Computed values

amorphous In-Zn-O with In:Zn = 5:1, O atom (neighbours In at 2.06 Å (which has 5 O), In at 2.10 Å (5 O), In at 2.18 Å (5 O)), defect-free, quenched sample 2, 1 eV broadening, energy scale calibrated to ZnO's measured peak by r2SCAN with half a core hole (remark: such values missed their lab check; a learned potential made the glass) => onset of the O K-edge absorption (where the cross-section reaches 0.25 Mb) 530.75 eV, centroid of the O K-edge absorption (over 528 to 548 eV) 538.70 eV, peak energy of the O K-edge absorption (1st of 3 peaks) 532.4 eV, peak energy of the O K-edge absorption (2nd of 3 peaks) 538.7 eV, peak energy of the O K-edge absorption (3rd of 3 peaks) 542.5 eV
amorphous In₂O₃, O atom (neighbours In at 2.10 Å (which has 6 O), In at 2.18 Å (5 O), In at 2.21 Å (5 O), In at 2.24 Å (6 O)), defect-free, quenched sample 7, 1 eV broadening, energy scale calibrated to ZnO's measured peak by LAK with a full core hole on r2SCAN geometries (remark: such values missed their lab check; a learned potential made the glass) => onset of the O K-edge absorption (where the cross-section reaches 0.25 Mb) 531.52 eV, centroid of the O K-edge absorption (over 528 to 548 eV) 538.26 eV, peak energy of the O K-edge absorption (1st of 3 peaks) 534.0 eV, peak energy of the O K-edge absorption (2nd of 3 peaks) 536.4 eV, peak energy of the O K-edge absorption (3rd of 3 peaks) 543.3 eV
amorphous In-Ga-Zn oxide (In:Ga:Zn = 10:1:1), O atom (neighbours Ga at 1.87 Å (which has 4 O), Zn at 2.07 Å (5 O), In at 2.18 Å (5 O), In at 2.18 Å (6 O)), defect-free, quenched sample 5, 1 eV broadening, energy scale calibrated to ZnO's measured peak by LAK with a full core hole on r2SCAN geometries (remark: such values missed their lab check; a learned potential made the glass) => onset of the O K-edge absorption (where the cross-section reaches 0.25 Mb) 532.48 eV, centroid of the O K-edge absorption (over 528 to 548 eV) 538.62 eV, peak energy of the O K-edge absorption (1st of 3 peaks) 535.7 eV, peak energy of the O K-edge absorption (2nd of 3 peaks) 545.3 eV, peak energy of the O K-edge absorption (3rd of 3 peaks) 547.1 eV
amorphous In-Zn oxide (In:Zn = 1:2), O atom (neighbours Zn at 1.96 Å (which has 4 O), Zn at 1.97 Å (4 O), Zn at 1.99 Å (4 O), Zn at 2.04 Å (4 O)), defect-free, quenched sample 2, rearranged to a lower form, 1 eV broadening, energy scale calibrated to ZnO's measured peak by r2SCAN with half a core hole (remark: such values missed their lab check; a learned potential made the glass) => onset of the O K-edge absorption (where the cross-section reaches 0.25 Mb) 532.06 eV, centroid of the O K-edge absorption (over 528 to 548 eV) 538.87 eV, peak energy of the O K-edge absorption (1st of 2 peaks) 535.1 eV, peak energy of the O K-edge absorption (2nd of 2 peaks) 539.7 eV
amorphous In-Zn-O with In:Zn = 2:1, O atom (neighbours Zn at 2.10 Å (which has 4 O), In at 2.13 Å (5 O), In at 2.15 Å (6 O), In at 2.21 Å (6 O)), defect-free, quenched sample 2, 1 eV broadening, energy scale calibrated to ZnO's measured peak by r2SCAN with half a core hole (remark: such values missed their lab check; a learned potential made the glass) => onset of the O K-edge absorption (where the cross-section reaches 0.25 Mb) 531.30 eV, centroid of the O K-edge absorption (over 528 to 548 eV) 538.42 eV, peak energy of the O K-edge absorption (1st of 4 peaks) 533.4 eV, peak energy of the O K-edge absorption (2nd of 4 peaks) 537.4 eV, peak energy of the O K-edge absorption (3rd of 4 peaks) 540.4 eV, peak energy of the O K-edge absorption (4th of 4 peaks) 545.4 eV
In-Ga-Zn oxide (amorphous, 5:1:6 metal atomic ratio), O atom (neighbours Ga at 1.90 Å (which has 4 O), Zn at 2.01 Å (4 O), In at 2.08 Å (5 O), Zn at 2.18 Å (5 O)), defect-free, quenched sample 5, 1 eV broadening, energy scale calibrated to ZnO's measured peak by r2SCAN with half a core hole (remark: such values missed their lab check; a learned potential made the glass) => onset of the O K-edge absorption (where the cross-section reaches 0.25 Mb) 532.00 eV, centroid of the O K-edge absorption (over 528 to 548 eV) 538.70 eV, peak energy of the O K-edge absorption (1st of 2 peaks) 535.5 eV, peak energy of the O K-edge absorption (2nd of 2 peaks) 539.9 eV
a-InGaZnO₄ cooled at a rate of 270 × 10¹² K/s, O atom (neighbours Ga at 1.85 Å (which has 4 O), Ga at 1.90 Å (4 O), Ga at 1.98 Å (5 O)), defect-free, quenched sample 6, 1 eV broadening, energy scale calibrated to ZnO's measured peak by LAK with a full core hole on r2SCAN geometries (remark: such values missed their lab check; a learned potential made the glass) => onset of the O K-edge absorption (where the cross-section reaches 0.25 Mb) 532.67 eV, centroid of the O K-edge absorption (over 528 to 548 eV) 538.66 eV, peak energy of the O K-edge absorption (1st of 4 peaks) 534.5 eV, peak energy of the O K-edge absorption (2nd of 4 peaks) 536.4 eV, peak energy of the O K-edge absorption (3rd of 4 peaks) 539.3 eV, peak energy of the O K-edge absorption (4th of 4 peaks) 545.6 eV
amorphous In-Ga-Zn oxide (In:Ga:Zn = 3:2:1), O atom (of a hydroxyl; neighbours Ga at 1.88 Å (which has 4 O), Zn at 2.07 Å (5 O); H at 0.969 Å; 0.97 Å from the defect) at interstitial H (charge +1; as a hydroxyl; nearest metals Ga at 2.4 Å, Zn at 2.5 Å, Ga at 2.8 Å, Zn at 2.9 Å and Ga at 3.1 Å), 1 eV broadening, energy scale calibrated to ZnO's measured peak by r2SCAN with half a core hole (remark: such values missed their lab check; a learned potential made the glass) => onset of the O K-edge absorption (where the cross-section reaches 0.25 Mb) 534.37 eV, centroid of the O K-edge absorption (over 528 to 548 eV) 540.01 eV, peak energy of the O K-edge absorption (the only peak) 538.4 eV
In-Ga-Zn oxide (amorphous, 2:1:3 metal atomic ratio), O atom (neighbours Zn at 1.94 Å (which has 3 O), Zn at 1.97 Å (3 O), Zn at 2.01 Å (4 O), Zn at 2.06 Å (4 O); 3.24 Å from the defect) at an O vacancy (charge 0; the missing O was bonded to 2 In and 2 Zn; nearest metals In at 1.3 Å, Zn at 2.1 Å, In at 2.4 Å, Zn at 3.1 Å and Zn at 3.1 Å), 1 eV broadening, energy scale calibrated to ZnO's measured peak by r2SCAN with a full core hole (remark: such values missed their lab check; a learned potential made the glass) => onset of the O K-edge absorption (where the cross-section reaches 0.25 Mb) 531.97 eV, centroid of the O K-edge absorption (over 528 to 548 eV) 538.36 eV, peak energy of the O K-edge absorption (1st of 4 peaks) 533.3 eV, peak energy of the O K-edge absorption (2nd of 4 peaks) 535.3 eV, peak energy of the O K-edge absorption (3rd of 4 peaks) 537.1 eV, peak energy of the O K-edge absorption (4th of 4 peaks) 541.9 eV
In-Ga-Zn oxide (amorphous, 2:2:1 metal atomic ratio), mean spectrum of 8 random O atoms, defect-free, quenched sample 5, 1 eV broadening, energy scale calibrated to ZnO's measured peak by LAK with a full core hole on r2SCAN geometries (remark: such values missed their lab check; a learned potential made the glass) => onset of the O K-edge absorption (where the cross-section reaches 0.25 Mb) 531.98 eV, centroid of the O K-edge absorption (over 528 to 548 eV) 538.40 eV, peak energy of the O K-edge absorption (the only peak) 534.5 eV
amorphous In-Ga oxide (In:Ga = 3:1), O atom (neighbours Ga at 1.85 Å (which has 5 O), In at 2.05 Å (5 O), In at 2.12 Å (5 O); 2.39 Å from the defect) at an O vacancy (charge +2; the missing O was bonded to 3 In and 1 Ga; nearest metals In at 2.2 Å, Ga at 2.2 Å, In at 2.3 Å, In at 2.5 Å and In at 3.3 Å), 1 eV broadening, energy scale calibrated to ZnO's measured peak by r2SCAN with half a core hole (remark: such values missed their lab check; a learned potential made the glass; the structure isn't a minimum in HSE06) => onset of the O K-edge absorption (where the cross-section reaches 0.25 Mb) 531.53 eV, centroid of the O K-edge absorption (over 528 to 548 eV) 539.25 eV, peak energy of the O K-edge absorption (1st of 4 peaks) 533.8 eV, peak energy of the O K-edge absorption (2nd of 4 peaks) 536.9 eV, peak energy of the O K-edge absorption (3rd of 4 peaks) 538.4 eV, peak energy of the O K-edge absorption (4th of 4 peaks) 544.5 eV
In-Ga-Zn oxide (amorphous, 2:3:1 metal atomic ratio), O atom (neighbours Ga at 1.86 Å (which has 4 O), Ga at 1.90 Å (4 O), Ga at 2.09 Å (5 O)), defect-free, quenched sample 7, 1 eV broadening, energy scale calibrated to ZnO's measured peak by r2SCAN with half a core hole (remark: such values missed their lab check; a learned potential made the glass) => onset of the O K-edge absorption (where the cross-section reaches 0.25 Mb) 532.93 eV, centroid of the O K-edge absorption (over 528 to 548 eV) 538.79 eV, peak energy of the O K-edge absorption (1st of 3 peaks) 535.3 eV, peak energy of the O K-edge absorption (2nd of 3 peaks) 537.3 eV, peak energy of the O K-edge absorption (3rd of 3 peaks) 541.1 eV
amorphous In-Zn-O with In:Zn = 1:5, O atom (neighbours Zn at 1.95 Å (which has 4 O), Zn at 2.04 Å (5 O), Zn at 2.05 Å (4 O), Zn at 2.11 Å (4 O); 1.92 Å from the defect) at an O vacancy (charge +2; the missing O was bonded to 4 Zn; nearest metals Zn at 1.9 Å, Zn at 2.0 Å, Zn at 2.1 Å, Zn at 2.5 Å and Zn at 2.9 Å), 1 eV broadening, energy scale calibrated to ZnO's measured peak by r2SCAN with a full core hole (remark: such values missed their lab check; a learned potential made the glass) => onset of the O K-edge absorption (where the cross-section reaches 0.25 Mb) 532.08 eV, centroid of the O K-edge absorption (over 528 to 548 eV) 538.23 eV, peak energy of the O K-edge absorption (1st of 2 peaks) 534.6 eV, peak energy of the O K-edge absorption (2nd of 2 peaks) 543.1 eV
amorphous In-Ga-O with In:Ga = 2:1, O atom (neighbours Ga at 1.83 Å (which has 4 O), In at 2.12 Å (6 O), In at 2.18 Å (6 O)), defect-free, quenched sample 1, 1 eV broadening, energy scale calibrated to ZnO's measured peak by r2SCAN with a full core hole (remark: such values missed their lab check; a learned potential made the glass) => onset of the O K-edge absorption (where the cross-section reaches 0.25 Mb) 531.87 eV, centroid of the O K-edge absorption (over 528 to 548 eV) 538.29 eV, peak energy of the O K-edge absorption (1st of 2 peaks) 533.2 eV, peak energy of the O K-edge absorption (2nd of 2 peaks) 536.6 eV
In-Ga-Zn oxide (amorphous, 1:4:1 metal atomic ratio), O atom (neighbours Ga at 1.82 Å (which has 4 O), Ga at 1.85 Å (4 O)), defect-free, quenched sample 6, 1 eV broadening, energy scale calibrated to ZnO's measured peak by r2SCAN with a full core hole (remark: such values missed their lab check; a learned potential made the glass) => onset of the O K-edge absorption (where the cross-section reaches 0.25 Mb) 532.29 eV, centroid of the O K-edge absorption (over 528 to 548 eV) 538.20 eV, peak energy of the O K-edge absorption (1st of 2 peaks) 534.0 eV, peak energy of the O K-edge absorption (2nd of 2 peaks) 543.2 eV
amorphous In-Zn-O with In:Zn = 1:1, O atom (of a hydroxyl; neighbours In at 2.07 Å (which has 5 O), In at 2.30 Å (6 O), In at 2.47 Å (6 O); H at 1.010 Å; 1.01 Å from the defect) at interstitial H (charge +1; as a hydroxyl; nearest metals In at 2.6 Å, Zn at 2.6 Å, In at 2.6 Å, In at 2.7 Å and In at 3.2 Å), 1 eV broadening, energy scale calibrated to ZnO's measured peak by LAK with a full core hole on r2SCAN geometries (remark: such values missed their lab check; a learned potential made the glass) => onset of the O K-edge absorption (where the cross-section reaches 0.25 Mb) 532.46 eV, centroid of the O K-edge absorption (over 528 to 548 eV) 539.66 eV, peak energy of the O K-edge absorption (1st of 3 peaks) 535.6 eV, peak energy of the O K-edge absorption (2nd of 3 peaks) 539.9 eV, peak energy of the O K-edge absorption (3rd of 3 peaks) 541.7 eV
In-Ga-Zn oxide (amorphous, 1:1:2 metal atomic ratio), O atom (neighbours Ga at 1.78 Å (which has 4 O), In at 2.05 Å (5 O), Zn at 2.10 Å (5 O)), defect-free, quenched sample 5, 1 eV broadening, energy scale calibrated to ZnO's measured peak by LAK with a full core hole on r2SCAN geometries (remark: such values missed their lab check; a learned potential made the glass) => onset of the O K-edge absorption (where the cross-section reaches 0.25 Mb) 531.19 eV, centroid of the O K-edge absorption (over 528 to 548 eV) 538.62 eV, peak energy of the O K-edge absorption (1st of 3 peaks) 535.2 eV, peak energy of the O K-edge absorption (2nd of 3 peaks) 538.0 eV, peak energy of the O K-edge absorption (3rd of 3 peaks) 542.3 eV
amorphous Ga-Zn oxide (Ga:Zn = 2:1), O atom (neighbours Ga at 1.82 Å (which has 4 O), Ga at 1.84 Å (4 O), Ga at 1.99 Å (5 O)), defect-free, quenched sample 3, 1 eV broadening, energy scale calibrated to ZnO's measured peak by r2SCAN with a full core hole (remark: such values missed their lab check; a learned potential made the glass) => onset of the O K-edge absorption (where the cross-section reaches 0.25 Mb) 532.93 eV, centroid of the O K-edge absorption (over 528 to 548 eV) 538.98 eV, peak energy of the O K-edge absorption (1st of 3 peaks) 534.4 eV, peak energy of the O K-edge absorption (2nd of 3 peaks) 536.6 eV, peak energy of the O K-edge absorption (3rd of 3 peaks) 540.5 eV
In-Ga-Zn oxide (amorphous, 3:1:1 metal atomic ratio), hydroxyl's O at interstitial H (charge +1) by r2SCAN with a full core hole (remark: such values missed their lab check; a learned potential made the glass; some sites aren't minima in HSE06; some sites include a lasting rearrangement of the glass) => onset of the O K-edge absorption (where the cross-section reaches 0.25 Mb, with 1 eV broadening, calibrated to ZnO's measured peak, mean over 32 sites) 533.30 eV, onset of the O K-edge absorption (where the cross-section reaches 0.25 Mb, with 1 eV broadening, calibrated to ZnO's measured peak, lowest of 32 sites) 532.61 eV, onset of the O K-edge absorption (where the cross-section reaches 0.25 Mb, with 1 eV broadening, calibrated to ZnO's measured peak, highest of 32 sites) 534.00 eV, scatter (1σ) of the onset of the O K-edge absorption (over 32 sites) 0.38 eV, onset of the O K-edge absorption (where the cross-section reaches 0.25 Mb, with 1 eV broadening, calibrated to ZnO's measured peak, mean over the 5 sites where it's bonded to 2 In and 1 Zn) 533.26 eV, onset of the O K-edge absorption (where the cross-section reaches 0.25 Mb, with 1 eV broadening, calibrated to ZnO's measured peak, mean over the 13 sites where it's bonded to 3 In) 533.25 eV
amorphous In-Ga-Zn oxide (In:Ga:Zn = 4:1:1), O atom (neighbours In at 2.02 Å (which has 5 O), In at 2.03 Å (6 O), Zn at 2.09 Å (5 O); 3.99 Å from the defect) at an O vacancy (charge +2; the missing O was bonded to 4 In; nearest metals In at 2.0 Å, In at 2.6 Å, In at 2.6 Å, In at 2.7 Å and In at 3.6 Å), 1 eV broadening, energy scale calibrated to ZnO's measured peak by LAK with a full core hole on r2SCAN geometries (remark: such values missed their lab check; a learned potential made the glass; includes a lasting rearrangement of the glass) => onset of the O K-edge absorption (where the cross-section reaches 0.25 Mb) 531.18 eV, centroid of the O K-edge absorption (over 528 to 548 eV) 538.42 eV, peak energy of the O K-edge absorption (1st of 4 peaks) 533.4 eV, peak energy of the O K-edge absorption (2nd of 4 peaks) 536.7 eV, peak energy of the O K-edge absorption (3rd of 4 peaks) 539.2 eV, peak energy of the O K-edge absorption (4th of 4 peaks) 544.9 eV
In-Ga-Zn oxide (amorphous, 1:2:1 metal atomic ratio), O atom (neighbours In at 2.07 Å (which has 5 O), In at 2.09 Å (6 O), In at 2.12 Å (6 O)), defect-free, quenched sample 6, 1 eV broadening, energy scale calibrated to ZnO's measured peak by LAK with a full core hole on r2SCAN geometries (remark: such values missed their lab check; a learned potential made the glass) => onset of the O K-edge absorption (where the cross-section reaches 0.25 Mb) 531.42 eV, centroid of the O K-edge absorption (over 528 to 548 eV) 538.34 eV, peak energy of the O K-edge absorption (1st of 3 peaks) 533.1 eV, peak energy of the O K-edge absorption (2nd of 3 peaks) 538.9 eV, peak energy of the O K-edge absorption (3rd of 3 peaks) 540.3 eV
amorphous Ga-Zn oxide (Ga:Zn = 1:1), O atom (neighbours Zn at 1.98 Å (which has 4 O), Zn at 1.98 Å (4 O), Zn at 2.01 Å (4 O), Zn at 2.03 Å (4 O); 2.69 Å from the defect) at an O vacancy (charge +2; the missing O was bonded to 1 Ga and 2 Zn; nearest metals Zn at 1.9 Å, Ga at 2.4 Å, Zn at 2.4 Å, Ga at 2.7 Å and Zn at 2.8 Å), 1 eV broadening, energy scale calibrated to ZnO's measured peak by LAK with a full core hole on r2SCAN geometries (remark: such values missed their lab check; a learned potential made the glass) => onset of the O K-edge absorption (where the cross-section reaches 0.25 Mb) 531.99 eV, centroid of the O K-edge absorption (over 528 to 548 eV) 538.44 eV, peak energy of the O K-edge absorption (1st of 3 peaks) 533.7 eV, peak energy of the O K-edge absorption (2nd of 3 peaks) 538.7 eV, peak energy of the O K-edge absorption (3rd of 3 peaks) 543.7 eV
amorphous In-Ga-O with In:Ga = 1:2, O atom (neighbours Ga at 1.88 Å (which has 4 O), Ga at 1.96 Å (5 O), Ga at 2.03 Å (5 O), In at 2.33 Å (6 O)), defect-free, quenched sample 3, 1 eV broadening, energy scale calibrated to ZnO's measured peak by LAK with a full core hole on r2SCAN geometries (remark: such values missed their lab check; a learned potential made the glass) => onset of the O K-edge absorption (where the cross-section reaches 0.25 Mb) 533.23 eV, centroid of the O K-edge absorption (over 528 to 548 eV) 538.90 eV, peak energy of the O K-edge absorption (1st of 3 peaks) 534.7 eV, peak energy of the O K-edge absorption (2nd of 3 peaks) 538.5 eV, peak energy of the O K-edge absorption (3rd of 3 peaks) 545.4 eV
amorphous Ga-Zn-O with Ga:Zn = 5:1, O atom (neighbours Ga at 1.84 Å (which has 4 O), Ga at 1.87 Å (4 O), Ga at 1.88 Å (5 O); 1.93 Å from the defect) at an O vacancy (charge +2; the missing O was bonded to 3 Ga; nearest metals Ga at 2.0 Å, Ga at 2.1 Å, Ga at 2.7 Å, Ga at 2.9 Å and Ga at 3.3 Å), 1 eV broadening, energy scale calibrated to ZnO's measured peak by LAK with a full core hole on r2SCAN geometries (remark: such values missed their lab check; a learned potential made the glass; includes a lasting rearrangement of the glass) => onset of the O K-edge absorption (where the cross-section reaches 0.25 Mb) 533.15 eV, centroid of the O K-edge absorption (over 528 to 548 eV) 538.84 eV, peak energy of the O K-edge absorption (1st of 3 peaks) 535.3 eV, peak energy of the O K-edge absorption (2nd of 3 peaks) 537.5 eV, peak energy of the O K-edge absorption (3rd of 3 peaks) 544.3 eV